Cs2GeS4 in C2/m, calculated at 300 K; r2SCAN+rVV10; frequency at which the normalised accumulated lattice thermal conductivity reaches 50%: 24 cm⁻¹; frequency at which the normalised accumulated lattice thermal conductivity reaches 90%: 51 cm⁻¹
SnMg2GeN4 in Pmn2_1, calculated at 600 K; r2SCAN; frequency at which the normalised accumulated lattice thermal conductivity reaches 50%: 71 cm⁻¹; frequency at which the normalised accumulated lattice thermal conductivity reaches 90%: 221 cm⁻¹
LuOI (lutetium oxyiodide) in P4/nmm, calculated at 300 K; r2SCAN+rVV10; frequency at which the normalised accumulated lattice thermal conductivity reaches 50%: 59 cm⁻¹; frequency at which the normalised accumulated lattice thermal conductivity reaches 90%: 424 cm⁻¹
AlGaMgO4 in P4_122, calculated at 300 K; r2SCAN; frequency at which the normalised accumulated lattice thermal conductivity reaches 50%: 78 cm⁻¹; frequency at which the normalised accumulated lattice thermal conductivity reaches 90%: 149 cm⁻¹